DFT results

According to r²SCAN+rVV10, tetragonal Sr5Au2O8 in I4/mmm, No. 139 has a bulk modulus B_0 of 106 GPa.
At the DFT (r2SCAN) level, orthorhombic Sc5PS4 in Immm, No. 71 shows a ρ of 3.56 g/cm3, a ΔE vs. competing phases of 9 meV atom⁻¹, a cohesive energy (E_coh) of 5.59 eV atom⁻¹ and an electronic DOS g(E_F) of 0.47 per eV per atom.
At the DFT (r2SCAN) level, orthorhombic Sc4Co3Pt in Pmmm, No. 47 shows a largest atomic magnetic moment of 1.31 Bohr magnetons, a magnetization of 0.10 T, an absolute spin polarisation at the Fermi level of 44 % and an energy change from FM to the most stable non-FM ordering of 32 meV per magnetic atom.
At the r²SCAN+rVV10 level, monoclinic PbGeS2 in P21/c, No. 14 shows a modulus of rigidity of 20 GPa and a Young's modulus (Y) of 50 GPa.
Experiment gives CaTiO3 (orthorhombic perovskite, Pnma) a smallest direct gap of 3.5 eV (Gamma-Gamma, approximate). At the DFT (r2SCAN) level, tetragonal calcium titanium oxide shows a calculated minimum direct band gap of 2.74 eV.
According to r²SCAN+rVV10, monoclinic Ta2MoS6 in Cm, No. 8 has a formation energy of -1.1 eV atom⁻¹.
At the a search for hops corrected in HSE06 (with a learned potential, which alone relaxed some or all structures) level, tetragonal Hf3GeO8 in I-42m, No. 121 (ion: Cu, by: interstitial, directions: 1) shows a HSE06 diffusion barrier for interstitial copper along the most favourable path of 1.26 eV.
At the DFT (r2SCAN) level, orthorhombic Cu2Au5Al in Pbam, No. 55 shows a ρ of 15.11 g/cm3, a ΔE vs. competing phases of 11 meV atom⁻¹, a cohesive energy (E_coh) of 3.71 eV atom⁻¹ and an electronic DOS g(E_F) of 0.28 per eV per atom.
According to hybrid DFT (HSE06), rhombohedral Ba3Bi2O8 in R-3m, No. 166 has a calculated minimum direct band gap of 3.06 eV, a ρ of 6.56 g/cm3 and a ΔE vs. competing phases of 82 meV atom⁻¹.
At the vdW-DF3-opt2 level, trigonal ZnSb4Te7 in P-3m1, No. 164 shows a magnetic moment of 0.0 μ_B/atom.
At the hybrid DFT (HSE06) level, rhombohedral calcium carbodiimide in R-3m, No. 166 shows a calculated VBM–CBM gap of 4.8 eV.
At the DFT (r2SCAN) level, cubic Fe64RhSi63 in Pm-3m, No. 221 shows a magnetic moment of 0.0 μ_B/atom.